Simulation summary

one Al atom on free-standing pristine graphene, at 2% biaxial tension, where it lands | r2SCAN+rVV10 (remark: the spin state depends on the k-mesh) | Hirshfeld moment on Al 0.00 μ_B | total magnetization 0 μ_B